Computed values

| Formula | Space group | Theory | Remark | E_f [eV per atom] |
|---|---|---|---|---|
| MgScNiCu | No. 216 | MACE-MPA-0 (machine-learned potential) | - | -0.28 |
| Y2PtO2 | I4/mmm | r2SCAN | - | -2.85 |
| WSiC2 | No. 31 | LDA | doubtful: it includes the strain energy of another functional's geometry | 0.35 |
| Na2SnCl6 | No. 162 | r2SCAN | - | -1.55 |
| Hg3S2Se | Imm2 | PET-MAD-S 1.6 (machine-learned potential) | - | -0.23 |
| BeAl2Te3Se | No. 1 | HSE06 | - | -0.64 |
| Li2InGaTe4 | No. 82 | r2SCAN | - | -0.76 |
| Hf2MoAg | No. 123 | r2SCAN | - | -0.09 |
| MnCo4Al2In | No. 47 | HSE06 | doubtful | -0.21 |
| MgPbF6 | No. 148 | RPA@r²SCAN | - | -2.64 |
| MgGa5 | P-62m | AM05 | - | -0.04 |
| Mg3ScAg4 | No. 123 | LDA | - | -0.28 |
| Ta2NbVS8 | No. 25 | LDA | doubtful: it includes the strain energy of another functional's geometry | -1.14 |
| ordered CuS0.5Te0.5 | No. 115 | PBEsol | - | -0.14 |
| Ni9InSb2 | No. 164 | MACE-MPA-0 (machine-learned potential) | - | -0.13 |
| NbRuRhPt | No. 47 | PET-OMat-S (machine-learned potential) | - | -0.48 |